Compound; Space group; System; Theory; Remark; Work function [eV]
Ta3Si; I-4; (100) surface, 10.2 Å film; PBEsol; -; 4.19
Tc2P3; -; (100) surface slab, around 10 angstroms thick, outermost phosphorus swapped out for arsenic; HSE06; -; 5.03
CrRh; Cmmm; (1 0 0) surface plane, slab thickness = 8.6 Å; PBEsol; -; 4.83
Ta5VMo4; P4/mmm; (1 0 1) surface plane, slab thickness = 9.4 Å; BEEF-vdW; -; 4.04
Pd2InGa; P4/mmm; (110) surface, 10.9 Å film; vdW-DF-cx; -; 4.67
In3Se2S2; C2/m; (1 1 0) surface plane, slab thickness = 7.4 Å; BEEF-vdW; -; 5.24
MnIr3; P-6m2; (11-20) surface, 4.0 Å film; PBEsol; -; 5.03
Ta5Rh; Cmmm; (0 1 0) surface plane, slab thickness = 13.6 Å; HSE06; -; 4.83
Nb2RhS6; -; neutral Rh vacancy in a sheet, 45-atom cell; rev-vdW-DF2; doubtful; 6.19
Y3PSb2; I4/mmm; (1 1 0) surface plane, slab thickness = 11.9 Å; LDA; -; 4.48
PdAg2; Pnma; (001) surface, 9.1 Å film; optB88-vdW; doubtful; 4.80
Pd2Zn3Al2; C2/m; (001) surface, 12.6 Å film; TASK; -; 4.15
InPd4Sb3; -; (010) surface slab, slab thickness of about 11 Å, surface indexed in the ordered cell; HSE06; doubtful: the cells may differ in a second way, such as a distortion that only some of them made, so their differences needn't come from the stated change; 4.89
Sc3GeN; P4/mbm; (1 0 0) surface plane, slab thickness = 12.2 Å; HSE06; -; 2.61
YGaGe; P3m1; (11-20) surface plane, slab thickness = 10.3 Å; r²SCAN+D3(BJ)-ATM; doubtful: the cell's symmetry or starting geometry may have kept it from a lower structure; 4.11
Sr2LaTe3; -; (11-20) surface slab, around 9 Å thick, {110} surface in the parent cubic setting, substitutional Ba on the outermost Sr sites; HISS+SOC; doubtful: this k-mesh is coarse for a metal; 2.51
BaAuGe2; Cmcm; (0 0 1) surface plane, slab thickness = 4.5 Å; r2SCAN; -; 3.10
Zr2ZnAl; -; (100) surface slab, t_film ≈ 11 Å, surface ∥ parent {110}_tet, In replacing the outermost Al; AM05; -; 3.37
Sc3Si; Pnma; (1 0 0) surface plane, slab thickness = 10.7 Å; HSE06; -; 3.63
calcium ferrate(IV) (CaFeO3); Pnma; (1 0 0) surface plane, slab thickness = 7.9 Å; PBEsol; -; 5.52
CaInF6; Fm-3m; (0 0 1) surface plane, slab thickness = 4.3 Å; LDA; doubtful; 9.20
Ti5Co4Al; P4/mmm; (1 1 0) surface plane, slab thickness = 8.1 Å; PBEsol; -; 4.18
ScHfCu; P4/nmm; (1 0 0) surface plane, slab thickness = 4.7 Å; N12; -; 3.33
TiV4Pt5; P4/mmm; (110) surface, 3.8 Å film; PBEsol; -; 4.63